1. MnZr4Se8 [C2/m]: r2SCAN avg. Bader charge (Mn) 1.10 e, avg. Bader charge (Zr) 1.92 e, avg. Bader charge (Se) -1.10 e
2. Mn2Si [Immm]: r2SCAN avg. Bader charge (Mn) 0.30 e, avg. Bader charge (Si) -0.60 e
3. KAgGaF6 [C2]: r2SCAN avg. Bader charge (K) 0.92 e, avg. Bader charge (Ag) 1.27 e, avg. Bader charge (Ga) 2.19 e, avg. Bader charge (F) -0.73 e
4. Fe(AsF3)2(AsF6)2 [P2_1/c]: r2SCAN+U+rVV10 avg. Bader charge (Fe) 1.66 e, avg. Bader charge (As) 2.68 e, avg. Bader charge (F) -0.69 e
5. SrCo3P2 [C2/m]: r2SCAN avg. Bader charge (Sr) 1.36 e, avg. Bader charge (Co) 0.09 e, avg. Bader charge (P) -0.82 e
6. Y8RhAu2 [C2/m]: r2SCAN avg. Bader charge (Y) 1.20 e, avg. Bader charge (Rh) -3.46 e, avg. Bader charge (Au) -3.07 e
7. C6H6CuN2O4 [C2/c]: r2SCAN+rVV10 avg. Bader charge (Cu) 1.24 e, avg. Bader charge (C) 0.93 e, avg. Bader charge (O) -1.25 e, avg. Bader charge (N) -1.29 e, avg. Bader charge (H) 0.13 e
8. Al2GeO5 [Cmcm]: r2SCAN avg. Bader charge (Al) 2.59 e, avg. Bader charge (Ge) 2.57 e, avg. Bader charge (O) -1.55 e
9. Pd3AgAu12 [P4/mmm]: r2SCAN avg. Bader charge (Pd) 0.08 e, avg. Bader charge (Ag) 0.30 e, avg. Bader charge (Au) -0.05 e
10. Tl2CuCoF6 [I4/mmm]: r2SCAN+U avg. Bader charge (Tl) 0.89 e, avg. Bader charge (Cu) 1.41 e, avg. Bader charge (Co) 1.55 e, avg. Bader charge (F) -0.79 e
11. RbAuH [Cmmm]: r2SCAN+rVV10 avg. Bader charge (Rb) 0.79 e, avg. Bader charge (Au) -0.44 e, avg. Bader charge (H) -0.35 e
12. YCoRhGe2 [I-4m2]: r2SCAN avg. Bader charge (Y) 1.77 e, avg. Bader charge (Co) -0.16 e, avg. Bader charge (Rh) -0.89 e, avg. Bader charge (Ge) -0.36 e
13. MgCo3P8O24 [C2]: r2SCAN+U avg. Bader charge (Mg) 1.80 e, avg. Bader charge (Co) 1.53 e, avg. Bader charge (P) 3.89 e, avg. Bader charge (O) -1.56 e
14. manganese thiophosphate [C2/m]: r2SCAN+rVV10 avg. Bader charge (Mn) 1.26 e, avg. Bader charge (P) 1.29 e, avg. Bader charge (S) -0.85 e
15. SrLaFeVO6 [P1]: r2SCAN+U avg. Bader charge (Sr) 1.62 e, avg. Bader charge (La) 2.16 e, avg. Bader charge (Fe) 1.91 e, avg. Bader charge (V) 2.20 e, avg. Bader charge (O) -1.32 e
16. Pt2AgGa2 [P4/mbm]: r2SCAN avg. Bader charge (Pt) -0.88 e, avg. Bader charge (Ag) 0.16 e, avg. Bader charge (Ga) 0.80 e
17. PdPt2Zn4 [I4/mmm]: r2SCAN avg. Bader charge (Pd) -0.44 e, avg. Bader charge (Pt) -0.87 e, avg. Bader charge (Zn) 0.54 e
18. BaCd2(PO4)2 [R-3]: r2SCAN avg. Bader charge (Ba) 1.70 e, avg. Bader charge (Cd) 1.40 e, avg. Bader charge (P) 3.84 e, avg. Bader charge (O) -1.52 e
19. Cr2Rh8Zn [C2/m]: r2SCAN avg. Bader charge (Cr) 0.93 e, avg. Bader charge (Rh) -0.29 e, avg. Bader charge (Zn) 0.48 e
20. SrGa2Al2 [I4/mmm]: r2SCAN avg. Bader charge (Sr) 1.35 e, avg. Bader charge (Ga) -1.64 e, avg. Bader charge (Al) 0.97 e
21. C16H15Br3S2 [P-1]: r2SCAN+rVV10 avg. Bader charge (C) -0.04 e, avg. Bader charge (H) 0.01 e, avg. Bader charge (S) 0.29 e, avg. Bader charge (Br) -0.02 e
22. ZrSbSe4 [C2/m]: r2SCAN+rVV10 avg. Bader charge (Zr) 2.03 e, avg. Bader charge (Sb) 1.15 e, avg. Bader charge (Se) -0.79 e
23. Ba6Pd2I3Cl [C2/m]: r2SCAN+rVV10 avg. Bader charge (Ba) 1.22 e, avg. Bader charge (Pd) -1.88 e, avg. Bader charge (I) -0.88 e, avg. Bader charge (Cl) -0.91 e
24. CsI5 [Cmcm]: r2SCAN+rVV10 avg. Bader charge (Cs) 0.83 e, avg. Bader charge (I) -0.17 e